Computed values

When the (311) cubic CaAl2O4 surface (space group Fd-3m) is calculated with r2SCAN (remark: perhaps lowered by a distortion), the γ_surf is 1.0 J/m^2. When orthorhombic FeTi2O5 (space group Cmcm) is calculated with PBEsol+DMFT at 600 K with no U on the anions, the photon energy at which an insulator's DMFT absorption coefficient reaches 5 μm⁻¹ is 2.3 eV, the absorption coefficient at a wavelength of 633 nm from dynamical mean-field theory is 4.1 per μm, the 633 nm optical reflectivity within DMFT is 20 %, the paramagnetic-phase gap from DMFT optics is 1.0 eV and the DMFT-calculated solar absorptivity of the insulator at a film thickness of 200 nm is 44 %. When monoclinic NbVO4 (space group C2/m) (temperature: 300) is calculated with HSE06, the fractional four-phonon scattering rate Γ4/Γ_tot of heat-carrying phonons at 300 K from the HSE06 Boltzmann transport equation (BTE) is 7.1 % and the phonon mean free path at 50% cumulative lattice thermal conductivity at 300 K (BTE, HSE06) is 39.9 nm. We ran r2SCAN on the (311) C15 CaPt2 surface and found that its γ_surf is 1.4 J/m^2. We ran r2SCAN on orthorhombic YPdGe2 (space group Immm) and found that its ω_max(Γ) without LO-TO splitting is 274 cm-1, its min. optical phonon freq. is 36 cm-1 and its vibrational frequency of yttrium moving in phase with its own copies is 129.8 cm-1. We ran r2SCAN on CsAlF4 (space group P-62m) and found that its magnetic moment is 0.0 μB/atom. When La2CuIrO6 (space group P21/c) is calculated with r2SCAN, the density ρ is 8.32 g/cm^3, the decomposition energy (negative if stable) is 22 meV atom⁻¹, the E_coh per atom is 5.89 eV atom⁻¹ and the density of states at the Fermi energy is 0.19 per eV per atom. When ZrAl8C7 (space group R-3m) is calculated with r2SCAN, the density ρ is 3.48 g/cm^3, the decomposition energy (negative if stable) is 11 meV atom⁻¹, the E_coh per atom is 5.80 eV atom⁻¹ and the density of states at the Fermi energy is 0.06 per eV per atom. When orthorhombic K2PdO2 (space group Immm) is calculated with r2SCAN, the formation energy from the elements is -1.2 eV atom⁻¹. We ran linear response in r2SCAN on rhombohedral Bi3Te4 (space group R-3m) and found that its e-ph coupling parameter λ from the r²SCAN meta-GGA is 1.33. We ran r2SCAN on CsCl-type DyCd and found that its electrical resistivity at 300 K is 36 μΩ·cm. We ran phonons at Γ and the response to a field (r2SCAN+U) on Al2MoO6 (space group P42/mnm) and found that its low-frequency dielectric constant used as input to AMSET is 23.7 and its effective polar optical phonon energy is 90 meV. When Ba4Se3S (space group I4/mmm) is calculated with r2SCAN+rVV10, the shear modulus is 24 GPa and the Young's modulus is 61 GPa. We ran r2SCAN on rhombohedral Sc4HfN5 (space group R-3m) and found that its majority-minus-minority spin polarisation of the current is 0.00 %, its minimum plasma frequency over all directions is 3.43 eV, its plasma frequency maximized over polarization directions is 4.51 eV, its product of bulk resistivity and electron mean free path is 21.5 10⁻¹⁶ Ω m², its resistivity times electron mean free path along the axis where the product is smallest is 18.2 10⁻¹⁶ Ω m² and its product of bulk resistivity and mean free path along the least favourable axis is 34.0 10⁻¹⁶ Ω m². We ran r2SCAN, of the electrons alone, at long wavelengths on orthorhombic RbCuO2 (space group Cmcm) and found that its optical birefringence is 0.863 and its refractive index is 1.896. We ran r2SCAN on hexagonal Hf2TiN (space group P63/mmc) and found that its CIELAB a* − b* is 1.9. We ran Boltzmann equation in the hybrid HSE06 on orthorhombic CdTa2O6 (space group Pbcn) and found that its HSE06 BTE fraction of phonon thermal conductivity arising from intermode tunneling at 300 K is 15.73 %, its HSE06 Boltzmann-transport lattice thermal conductivity anisotropy (highest/lowest direction) at 300 K is 1.47, its smallest eigenvalue of the HSE06 κl tensor at 300 K is 3.07 W m⁻¹ K⁻¹, its average phonon broadening relative to mode frequency at 300 K from the BTE with the HSE06 hybrid functional is 2.62 % and its mean phonon thermal conductivity at 300 K from Boltzmann transport with the HSE06 hybrid functional is 3.77 W m⁻¹ K⁻¹. When Zr2PSe2 (space group R-3m) is calculated with r2SCAN+rVV10, the theoretical energy band gap is 0.0 eV. We ran r2SCAN+rVV10 on the (111) orthorhombic ZrSn2 surface (space group Fddd) and found that its γ_surf is 1.3 J/m^2. When orthorhombic Ba2La2Se5 (space group Cmce) is calculated with r2SCAN, the formation energy from the elements is -2.4 eV atom⁻¹. When the (20-21) surface of Ti4SiC2 (space group P63/mmc) is calculated with r2SCAN, the γ_surf is 2.2 J/m^2. When rhombohedral CdGa4Sb4S (space group R3m) is calculated with HSE06, the theoretical smallest direct gap is 0.58 eV. When the (10-14) rhombohedral Bi2GeSe4 surface (space group R3m) is calculated with r2SCAN+rVV10 (remark: may be polar), the γ_surf is 0.5 J/m^2. When NaGaSi2O6 clinopyroxene is calculated with HSE06, the theoretical smallest direct gap is 6.56 eV and the theoretical Eg (with SOC) is 6.45 eV. When trigonal HfIn4C4 (space group P-3m1) is calculated with PBEsol, the theoretical energy band gap is 0.0 eV. We ran HSE06 on orthorhombic Tb7Cu2Te2 (space group Imm2) (remark: 4f moments left out; the magnetic order is undecided) and found that its largest atomic magnetic moment is 0.11 μ_B and its μ_0M_s is 0.06 T. We ran r2SCAN on monoclinic Y5Zn2 (space group C2/c) and found that its formation energy from the elements is -0.2 eV atom⁻¹. When orthorhombic FePtO4 (space group Cmmm) is calculated with r2SCAN+U, the MFP above which phonons contribute half of κL at 300 K from the Boltzmann transport equation with r²SCAN+U is 88.7 nm and the r2SCAN+U BTE 4ph share of heat-carrying phonon scattering at T = 300 K is 4.8 %. We ran r2SCAN on the (22-1) monoclinic Hf5N2 surface (space group C2/c) and found that its γ_surf is 2.0 J/m^2. When tetragonal SrAu2O4 (space group I41/a) (temperature: 300, mass of: Sr, mass: 300.0) is calculated with Boltzmann equation in r2SCAN, with Sr's mass set to 300, the average lattice thermal conductivity at 300 K (BTE, r2SCAN) with the atomic mass of one element changed is 10.18 W m⁻¹ K⁻¹, the lattice thermal conductivity along the most conductive direction at 300 K (BTE, r2SCAN, atomic mass of one element changed) is 11.57 W m⁻¹ K⁻¹, the r2SCAN BTE phonon thermal conductivity κph in the direction of poorest heat conduction at 300 K, with one element assigned a different mass is 9.48 W m⁻¹ K⁻¹, the lattice thermal conductivity anisotropy κ_max/κ_min at 300 K with one element's mass changed (BTE, r2SCAN) is 1.22, the isotopically pure average lattice thermal conductivity at 300 K (r2SCAN, BTE, one element's mass changed) is 10.24 W m⁻¹ K⁻¹ and the average phonon linewidth-to-frequency ratio at 300 K from the r2SCAN Boltzmann transport equation with the mass of one element modified is 0.82 %. We ran r2SCAN+rVV10 on orthorhombic CsCuZrS3 (space group Cmcm) and found that its K0 is 47 GPa. We ran r2SCAN on cubic Ba2ZnWO6 (space group Fm-3m) and found that its largest principal value of the r2SCAN BTE lattice thermal conductivity tensor at 300 K is 4.56 W m⁻¹ K⁻¹.